Calculated properties

Formula	System	Functional	Remark	Net spin moment (charge +7) [μB]
monoclinic HfO2	O monovacancy adjacent to a N-for-O substitution	HSE06 hybrid DFT	the host may rearrange around N_O–v_O(+7); N_O–v_O(+7) may not be converged	0